First-principles data

## tetragonal CaTbBiTe in P4/mmm, temperature: 300, doping: 20
DFT (PBEsol) results
remark: 4f levels left out
complexity factor (n-type, 10²⁰ carriers/cm³, 300 K): 2.0
complexity factor Nv*K* at a hole doping level of 10²⁰ cm⁻³ and T = 300 K: 1.5
two-signed Seebeck coefficient S (T = 300 K): 0 uV/K